DFT results

Formula  Space group  Case  Theory  Remark  Result
the gas-phase dissociation RhMe(CO)2 → Rh(CO)2 + CH3  -  -  CCSD(T)//ωB97X-D3(BJ)  not checked against measurements  energy required to break the bond at T = 0 K 2.36 eV
aluminium phosphide  F-43m  antimony replacing phosphorus at the intrinsic stacking fault on the (111) plane, charge 0, relative to its site in the bulk  PBEsol on rescaled r2SCAN geometries (VASP)  not checked against measurements  segregation energy E_seg (negative if favourable) in locally hexagonal stacking, 0.4 Å from the fault centre on the anion-face side -0.020 eV; site energy at 2.8 Å from the fault center toward the cation face (hexagonal stacking) -0.014 eV
4H-SiC  P63mc  interstitial H next to interstitial O, 4H polytype, charge +1, on the C site with 4 Si at 1.88 to 1.90 Å  r2SCAN  -  average partial charge from Bader analysis of 2 silicon atoms 3.1 Å away from the defect center 2.71 e; average partial charge from Bader analysis of 2 carbon atoms 3.1 Å away from the defect center -2.71 e; average partial charge from Bader analysis of 2 carbon atoms 3.5 Å away from the defect center -2.74 e; Bader charge on a single C atom at 3.7 Å from the defect centre -2.70 e
reactant-side complex in the gas-phase protolytic ligand exchange TiCl4 + CH3CH(CH3)OH → Ti(CH3CH(CH3)O)Cl3 + HCl  -  singlet  ωB97X-D3(BJ)  -  d(H–Cl) for the bond formed by the reaction 2.58 Å; Mayer bond order for the hydrogen–chlorine bond established in the course of the reaction 0.03
nickel monoaluminide  Pm-3m  unsupported (110) film with a thickness of 1.42 nm, made, 7 atomic layers, 300 K, current along [001]  PBEsol on rescaled r2SCAN geometries  not checked against measurements  Sharvin conductance per unit width 18.0 G₀/nm; ballistic conductance per unit cross-sectional area 0.985 ×10¹⁵ S/m²; bulk-normalized ballistic conductance per area 0.990; electrical conductivity normalized to the bulk value for the same constant relaxation time 0.798
CuAu-I ordered InGaAs2  -  vacancy on the indium sublattice (VIn), an ordered alloy, in its lowest form at each charge  r2SCAN  one charge would lose its carrier to a band; not checked against measurements  (2−/1−) defect level above the top of the valence band 0.33 eV; rate of change with pressure of ET − EV for the (-1/-2) level 2 meV/GPa; pressure coefficient of the energy separation from the (-1/-2) level up to the CBM 94 meV/GPa
HCOO adsorbed on Ir(111)  -  1.03 nm² cell  rev-vdW-DF2  -  average formation energy per adsorbate at a coverage of 8.7 nm⁻², relative to gas-phase H2O, CH4 and H2 1.36 eV; average formation energy per adsorbate at a coverage of 9.7 nm⁻², relative to gas-phase H2O, CH4 and H2 1.64 eV
O at the Σ3 (112)[1-10] symmetric tilt grain boundary in bcc W  -  one solute atom per 0.74 nm²  r2SCAN  only its sign was checked against measurements  Rice-Wang ΔW_sep per solute, no solute migration to a better surface site after cleavage (< 0 embrittling) -3.67 eV; areal change in separation energy caused by the solute, with no solute rearrangement to other sites on the fracture surface -0.80 J m⁻²